Calculated properties

With r²SCAN, we obtain for Fe7W6 [R-3m, #166] a volume-normalized absorption cross-section of a small spherical particle in water, averaged over λ = 700–1350 nm of 3.4 μm² per μm³ and a volume-normalized absorption cross-section of a small spherical particle in water, averaged over λ = 400–700 nm of 10.6 μm² per μm³.